Simulation summary

| Compound | Case | Functional | Shortest nonbonded distance from adsorbate W to surface O [Å] | Largest change in W-F bond length on adsorption [Å] |
|---|---|---|---|---|
| WF$_6$ adsorbed on low-cristobalite SiO$_2$(101) with a surface Si–H density of 4.9 nm⁻² | associative (non-dissociative) adsorption at 0.61 nm⁻² | r2SCAN+rVV10 | 3.84 | 0.002 |